Computed values

Within DFT (LDA), a sheet of 2H-WSSe (2-layer-thick film) (remark: doubtful) is found to have an ionisation energy of 4.64 eV. Within DFT-PBE, O1 Pb4 S1 Se1 Te1 in P2/m, no. 10 (remark: doubtful: the cell and its end members may not have kept one structure) is found to have an excess enthalpy over a mechanical mixture of P2/m Pb4S2SeTe and P2/m Pb4O2SeTe of 42.71 meV/atom. A sheet of Al1 Cl4 Cr3 O4 in Amm2, no. 38 (1-layer-thick film) was studied in DFT-r2SCAN, where its largest single-site spin moment (m_max) equals 2.910 μB. Within DFT-r2SCAN, the (100) surface plane of Si2 Sn1 in I-4m2, no. 119 (slab thickness 4.1 Å, H-passivated) is found to have a nucleus-to-nucleus film thickness excluding hydrogen atoms of 2.326 Å and a smallest separation between two non-hydrogen atoms of 2.337 Å. Within rev-vdW-DF2, a sheet of Ga2 Se2 Te1 in R-3m, no. 166 (3-layer-thick film) is found to have a WF of 5.46 eV. In the lab, SnS2 (P-3m1) shows a band gap of 2.27 eV (monolayer). Within PBE+D3(BJ), a sheet of 2H-SnS2 in P-3m1 (5 layers) is found to have a calculated electronic band gap of 1.37 eV. Within DFT-PBEsol, a neutral Pt vacancy in vacancy-ordered double perovskite Cs2PtCl6 (36-atom supercell) is found to have a mean radial displacement of the defect's first coordination shell (positive outward) of -0.065 Å and a maximum host-atom displacement of 1.157 Å. A substitutional F impurity at the O site (5-fold site) in post-perovskite CaIrO3 (1 in every 18 substituted) was studied in DFT-PBEsol, where its DOS within ~0.4 eV of E_F equals 0.467 states/eV per atom, its spin polarization around the Fermi energy equals -3.21 %, its M_tot per cell equals 1.381 μB and its largest single-site spin moment (m_max) equals 0.124 μB.